Simulation summary

formula & space group & case & method & remark & result \\
\hline
SSb$_{2}$Sc$_{3}$ (11$\bar{2}$0) surface & P$\bar{3}$m1 & 7.8 Å film & SCAN+rVV10 & - & work function 4.0 eV \\
SiTi$_{5}$ (1 0 0) surface & Cmmm & 5.9 Å film & r²SCAN+rVV10 & - & density of states within about 0.2 eV of the Fermi level 1.065 states/eV per atom \\
RbFeGaF6 & P312 & neutral O interstitial, 27-atom cell & CAM-B3LYP & doubtful & theoretical widest gap near the Fermi level 2.450 eV \\
CaIrTa (1 0 1) surface & P4/nmm & 7.5 Å film & PBEsol & - & density of states within about 0.2 eV of the Fermi level 0.933 states/eV per atom \\